compound; symmetry; system; theory; result
tetragonal SrAg2Ge2; I4/mmm; on the lattice of SrNi2Ge2; PBEsol; "density of states within about 0.2 eV of the Fermi level 0.250 states/eV per atom; Drude plasma energy (mean over directions) 5.773 eV; Drude plasma energy (in the basal plane) 5.468 eV; Drude plasma energy (along c) 6.340 eV; resistivity times mean free path, ρλ (mean over directions) 14.33 10⁻¹⁶ Ω m²; resistivity times mean free path, ρλ (in the basal plane) 15.89 10⁻¹⁶ Ω m²"
hexagonal FeB; P-6m2; -; r²SCAN; "density of states within about 0.2 eV of the Fermi level 0.405 states/eV per atom; mean Fermi velocity 3.928 10⁵ m/s"
rhombohedral GeIn2Te4; R-3m; -; r2SCAN+SOC; density of states within about 0.2 eV of the Fermi level 0.194 states/eV per atom
tetragonal V3Se2; I4/mmm; on the lattice of V3Te2; rVV10; density of states within about 0.2 eV of the Fermi level 0.831 states/eV per atom